At the WC level, Cs3Cu2AuZr3N6 in C222 (remark: doubtful: it includes the strain energy of another functional's geometry) shows an energy of mixing from CsCuZrN2 and CsAuZrN2 in the P-4m2 structure of -6.521 meV/atom.